Calculated properties

Compound & Space group & Case & Method & Remark & Result & measured \\
\hline
AlIn4P3As2 & R3m & (11-20)-oriented surface, 8.2 Å thick film & DFT (LDA) & - & valence band maximum below the vacuum level 5.37 eV & - \\
TiZrHfN3 & P3m1 & Bi-for-Zr substitution, 1/4 substitution & DFT (PBE) & - & N(E) within ~0.4 eV of EF 0.356 states/eV per atom & - \\
silver & Fm-3m & (001)-oriented surface, 12.2 Å thick film & DFT (LDA) & doubtful: it includes the strain energy of another functional's geometry & γ_surf 1.26 J/m^2 & Ag (Fm-3m): mean surface energy = 1.14 J/m² \\
α-silicon nitride & - & neutral N interstitial, supercell of 28 atoms & DFT (PBEsol) & - & net spin magnetic moment per cell 1 μ_B; maximum site-projected spin moment 0.337 μ_B & - \\
In2BiSbTe6 & - & neutral In-site vacancy (site 2 of 2) in a sheet, 20-atom supercell, elemental reference states & DFT (PBE) & - & formation enthalpy 1.43 eV & - \\
ZnBe3O4 & Amm2 & - & DFT (LDA) & - & calculated VBM–CBM gap 3.46 eV & - \\
NiPdCoFe3 & Amm2 & (010)-oriented surface, 3.7 Å thick film & MACE-MPA-0 (machine-learned potential) & - & γ_surf 1.82 J/m^2 & - \\
TaCo2Ag & Fm-3m & (110) surface, 4.3 Å film & DFT (PBE) & - & γ_surf 1.83 J/m^2 & - \\